When a shorted capacitor of polar (Pca21) Hf0.5Zr0.5O2 (001) between O-ended IrO2(100) electrodes (8 cation planes thick, ordered alloy, rutile IrO2 strained to fit the film, abrupt single-domain model, polarization counted from cubic fluorite, with 1/2 O added and 1/2 H added for each outermost cation at its top interface, polarized away from the top interface, at the interface that the polarization points toward) is calculated with r2SCAN+rVV10 (remark: not checked against measurements; the film reconstructed here), the number of contacts from film Zr to electrode O, normalized by interface area is 6.3 per nm², the d_min(Zr_film–O_electrode) is 2.06 angstrom, the mean interfacial bond length between film Zr and electrode O is 2.26 angstrom, the number of contacts from film Hf to electrode Ir, normalized by interface area is 6.3 per nm², the d_min(Hf_film–Ir_electrode) is 2.69 angstrom and the mean interfacial bond length between film Hf and electrode Ir is 3.24 angstrom.